hybrid DFT (HSE06) predicts that In<sub>2</sub>Al<sub>4</sub>As<sub>5</sub>Bi in No. 156 (-0.75% biaxial strain in the (0001) plane) has a calculated smallest direct gap of 0.486 eV, an energy relative to the unstrained cell of 1.352 meV/atom and a mean in-plane stress, positive in tension of -1.108 GPa.

DFT (PBEsol) predicts that VNbTiRu3 in P4mm has a volume of 14.2 Å³ per atom.

DFT (r2SCAN) predicts that RuPdSi<sub>4</sub> in No. 166 has a volume of 15.4 Å³ per atom.

DFT-LDA predicts that Pd<sub>6</sub>Ag<sub>2</sub>B in No. 225 (remark: doubtful: it includes the strain energy of another functional's geometry) has a formation energy of -0.15 eV per atom.

PET-OMat-S+D3(BJ) (machine-learned potential) gives ordered HfS<sub>0.5</sub>Se<sub>1.5</sub> in No. 156 an elastic constant C44 of 15.83 GPa and a Poisson's ratio (Hill average) of 0.215.

HSE06+BSE predicts that Li<sub>6</sub>H<sub>2</sub>ClF<sub>3</sub> in No. 8 has a binding energy of the lowest direct exciton of 0.849 eV, an energy of the lowest bright exciton of 4.660 eV and a refractive index at 589 nm with excitons of 1.797.

N12 gives Zn<sub>3</sub>P<sub>2</sub>O<sub>8</sub> in No. 2 (-0.75% uniaxial strain along [010]) a hole mass (harmonic mean over directions) of 2.094 m_e.

hybrid DFT (HSE06) predicts that La<sub>2</sub>PtNi<sub>3</sub> in No. 166 has a formation energy of -0.51 eV per atom.

hybrid DFT (HSE06) predicts that Na<sub>4</sub>GaCl<sub>5</sub> in No. 12 (+2% biaxial strain in the (001) plane) has a volume of 24.4 Å³ per atom.

HSE12 predicts that Cu7Al in I4/mmm has a density of states within about 0.2 eV of the Fermi level of 0.190 states/eV per atom.

AFQMC gives P<sub>2</sub>O<sub>3</sub> in No. 160 a cohesive energy of 4.658 eV/atom. Measurements on P4O6 (P21/m) find a cohesive energy of 4393.7 kJ/mol (enthalpy of atomisation at 298 K).

DFT-LDA gives Sc6Ru3Ir2 in Immm a volume of 16.8 Å³ per atom.